First-principles data

Calculations on a TiNb2Cu(110) slab [P4mm] (9.2 Å film) with PBEsol yield an electronic density of states near the Fermi level (within about 0.2 eV) of 1.060 states/eV per atom.
With rMS-RPBEl, we obtain for a (001) film of Ni4S (about 10 Å thick, with Pd for the outermost Ni) an electronic density of states near the Fermi level (within about 0.2 eV) of 0.794 states/eV per atom.
Calculations on a Ba2CuZn(010) slab [Amm2] (14.0 Å film) with r2SCAN yield an electronic density of states near the Fermi level (within about 0.2 eV) of 0.812 states/eV per atom.
With PBEsol, we obtain for the (11-20) surface of YScCu2Ga2 [P-3m1] (6.4 Å film) an electronic density of states near the Fermi level (within about 0.2 eV) of 0.948 states/eV per atom.